Computed values

ωB97M-V/SMD//B3LYP-D4 predicts that Si(NH₂)₃–NHSi(CH₃)₃ + H2O (aqueous Si–N cleavage assisted by H₃PO₄, SiCN cluster model) (explicit solvation by 3 further H2O, 1 mol dm⁻³ etchant, by an associative mechanism) (remark: this method missed its lab check; the change with temperature is unreliable; probably overstates the barrier, as another protonated group would leave first; another of the molecules may react from a side branch more easily; rough, as its top isn't a saddle; ωB97M-V's Si-N barriers are far below those from measured etch rates) has a Δ‡G at 80 °C (greatest increase from the reactants or any preceding local minimum, counting those off the path) of 38.8 kJ mol⁻¹, a log10 of the reaction rate per bond in 1/s from the Eyring equation at 80 °C with 1 M etchant of 7.1, a Δ‡G at 160 °C (greatest increase from the reactants or any preceding local minimum, counting those off the path) of 36.4 kJ mol⁻¹ and a log10 of the reaction rate per bond in 1/s from the Eyring equation at 160 °C with 1 M etchant of 8.6.
ωB97M-V/SMD//B3LYP-D4 predicts that the reaction of ClO⁻ with SiF₂-Si in aqueous solution (Si-Si bond oxidation, (100)-like edge of a Si10 cage cluster capped with H) (single-step oxidation in 1 M etchant, 3 extra water molecules treated explicitly) (remark: this method missed its lab check; the change with temperature is unreliable; rough, as its top isn't a saddle; only the oxidant's O transfer was searched, and its Cl transfer may be much faster) has a ΔG‡ at 80 °C (maximum rise in G from the reactants or any prior minimum) of 44.2 kJ mol⁻¹ and a log10 of the reaction rate per bond in 1/s from the Eyring equation at 80 °C with 1 M etchant of 6.3.
ωB97M-V/SMD//B3LYP-D4 gives the H₃PO₄-assisted hydrolysis of the Si–N bond of SiF₂-NH in the SiF₂NH(SiH₂NH)₃ ring (a silicon nitride cluster model) in aqueous solution (explicit solvation by 3 further H2O, 1 mol dm⁻³ etchant, by an associative mechanism) (remark: this method missed its lab check; the change with temperature is unreliable; ωB97M-V's Si-N barriers are far below those from measured etch rates) a ΔG‡ at 80 °C (maximum rise in G from the reactants or any prior minimum) of 80.4 kJ mol⁻¹, a log10 of the reaction rate per bond in 1/s from the Eyring equation at 80 °C with 1 M etchant of 1.0, a ΔG‡ at 160 °C (maximum rise in G from the reactants or any prior minimum) of 80.8 kJ mol⁻¹ and a log10 of the reaction rate per bond in 1/s from the Eyring equation at 160 °C with 1 M etchant of 3.2.
ωB97M-V/SMD//B3LYP-D4 gives the aqueous cleavage of the Sc-N bond of ScCl2(H2O)-NHSc(OH)2(H2O) (a cluster model of ScN) by HF with H3O⁺ (3 further explicit waters, etchant at 1 mol/L, its parts already together, a path on which the metal first binds the new group) (remark: this method missed its lab check; the change with temperature is unreliable; a structure keeps a stray imaginary mode; rough, as its top isn't a saddle; the metal has fewer neighbors than in many solids, so may react far more easily than its film; the metal may hold too few waters; ωB97M-V's barriers on metals are below measured ones; forms with a further bridge, which can be much lower, were left out) a ΔG‡ at 80 °C (maximum rise in G from the reactants or any prior minimum) of 69.3 kJ mol⁻¹ and a log10(k_Eyring/s⁻¹) per bond at 80 °C with 1 mol/L pre-associated etchant of 2.6.
ωB97M-V/SMD//B3LYP-D4 predicts that hydrolysis of the Ga–As bond in the GaAs cluster model Ga(OH)₂(H₂O)-AsH₂ by H2O in aqueous solution (hydrolysis in pure water, 3 additional explicit water molecules) (remark: this method missed its lab check; the change with temperature is unreliable; the metal has fewer neighbors than in many solids, so may react far more easily than its film; the metal may hold too few waters; ωB97M-V's barriers on metals are below measured ones) has a ΔG‡ at 80 °C (maximum rise in G from the reactants or any prior minimum) of 87.5 kJ mol⁻¹, a log10 of the pseudo-first-order Eyring rate constant per bond in s⁻¹ at 80 °C in pure water of -0.1 and a log10 of the pseudo-first-order Eyring rate constant per bond in s⁻¹ at 160 °C in pure water of 0.6.
ωB97M-V/SMD//B3LYP-D4 gives the aqueous cleavage of the Hf-O bond of HfF3-OHf(OH)3 (a cluster model of HfO2) by H2O2 (keeping its O-O bond) (3 further explicit waters, etchant at 1 mol/L, a path on which the metal first binds the new group) (remark: this method missed its lab check; the change with temperature is unreliable; the metal has fewer neighbors than in many solids, so may react far more easily than its film; the metal may hold too few waters; ωB97M-V's barriers on metals are below measured ones; forms with a further bridge, which can be much lower, were left out) a ΔG‡ at 80 °C (maximum rise in G from the reactants or any prior minimum) of 67.1 kJ mol⁻¹ and a log10 of the reaction rate per bond in 1/s from the Eyring equation at 80 °C with 1 M etchant of 2.9.
ωB97M-V/SMD//B3LYP-D4 predicts that the aqueous cleavage of the Hf-O bond of Hf(OH)3-OTi(OH)3 (a cluster model of doped or mixed HfO2) by H2O2 (keeping its O-O bond) (3 further explicit waters, etchant at 1 mol/L, a path on which the metal first binds the new group) (remark: this method missed its lab check; the change with temperature is unreliable; the metal has fewer neighbors than in many solids, so may react far more easily than its film; the metal may hold too few waters; ωB97M-V's barriers on metals are below measured ones; forms with a further bridge, which can be much lower, were left out) has a ΔG‡ at 80 °C (maximum rise in G from the reactants or any prior minimum) of 59.0 kJ mol⁻¹ and a log10 of the reaction rate per bond in 1/s from the Eyring equation at 80 °C with 1 M etchant of 4.1.
ωB97M-V/SMD//B3LYP-D4 predicts that Ge–Ge bond cleavage by water in the Ge cluster model Ge(GeH₃)(OH)₂-GeH₃ in the aqueous phase (neat H₂O, direct path not via an adduct, 2 added explicit H₂O) (remark: this method missed its lab check; the change with temperature is unreliable; ωB97M-V's barriers for Ge and SiGe are far above those from measured etch rates) has a ΔG‡ at 80 °C (maximum rise in G from the reactants or any prior minimum) of 158.0 kJ mol⁻¹, a log10 of the pseudo-first-order Eyring rate constant per bond in s⁻¹ at 80 °C in pure water of -10.5, a ΔG‡ at 160 °C (maximum rise in G from the reactants or any prior minimum) of 173.2 kJ mol⁻¹ and a log10 of the pseudo-first-order Eyring rate constant per bond in s⁻¹ at 160 °C in pure water of -7.9.
ωB97M-V/SMD//B3LYP-D4 predicts that Ti silicate Si-O scission by F⁻(aq) (cluster model SiF₃-OTi(OH)₃) (explicit solvation by 3 further H2O, 1 mol dm⁻³ etchant, by an associative mechanism) (remark: this method missed its lab check; the change with temperature is unreliable; the metal has fewer neighbors than in many solids, so may react far more easily than its film; the metal may hold too few waters; forms with a further bridge, which can be much lower, were left out) has a ΔG‡ at 80 °C (maximum rise in G from the reactants or any prior minimum) of 43.1 kJ mol⁻¹ and a log10 of the reaction rate per bond in 1/s from the Eyring equation at 80 °C with 1 M etchant of 6.5.
ωB97M-V/SMD//B3LYP-D4 predicts that the reaction of the SiO₂ model cluster Si(OSiH₃)(OH)F-OSiH₃ with OH⁻ and N(CH₃)₄⁺ in water that breaks the Si–O bond (reactants plus 3 explicit H2O, preformed etchant complex conc. 1 M, associative mechanism) (remark: this method missed its lab check; the change with temperature is unreliable) has a ΔG‡ at 80 °C (maximum rise in G from the reactants or any prior minimum) of 61.3 kJ mol⁻¹ and a log10(k_Eyring/s⁻¹) per bond at 80 °C with 1 mol/L pre-associated etchant of 3.8.